DFT results

Q: What does EAM (force field) give for a (001)-oriented surface of monoclinic Ti4W (space group #11) (d_slab = 6.9 Å)?
A: The surface energy σ is 1.5 J m-2.

Q: What does DFT-HSE06 give for a (11-20)-oriented surface of trigonal Pb2CdSe2Te (space group #164) (d_slab = 8.6 Å)?
A: The surface energy σ is 0.2 J m-2.

Task: estimate the WC result for a (001)-oriented surface of tetragonal V2MoO6 (space group #136) (d_slab = 8.2 Å) (remark: doubtful: it includes the strain energy of another functional's geometry).
Answer: surface energy σ 1.4 J m-2

Q: What does DFT-r2SCAN give for the (110) surface of IrRhZnSn (space group F-43m) (6.6 Å film)?
A: The surface energy σ is 1.4 J m-2.

Task: estimate the PBEsol+D3 result for the (001) surface of RbHgSbSe3 (space group P21/c) (8.4 Å film) (remark: doubtful: it includes the strain energy of another functional's geometry).
Answer: surface energy σ 0.5 J m-2

Task: estimate the MACE-MPA-0 (machine-learned potential) result for the (110) surface of AgCu5 (space group P4/mmm) (7.5 Å film).
Answer: surface energy σ 1.2 J m-2

Q: What does HSE03 give for the (100) surface of Hf2Ga2Al (space group Fdd2) (4.7 Å film) (remark: doubtful: it includes the strain energy of another functional's geometry)?
A: The surface energy σ is 1.7 J m-2.

Q: What does DFT-r2SCAN give for a (10-10)-oriented surface of rhombohedral Sc4PtNi2Au (space group #166) (d_slab = 3.9 Å)?
A: The surface energy σ is 1.5 J m-2.